Computed values

formula; system; functional; minimum adsorbate–surface N–Ru distance [Å]; internal C-N bond length of the adsorbate [Å]; N-N bond length of the adsorbed species [Å]
(CH3)2NNH2 on CH2CHCH2-precovered Ru(0001) (2.9 CH2CHCH2/nm²); cell cross-section 1.02 nm^2; rev-vdW-DF2; 2.19; 1.47; 1.47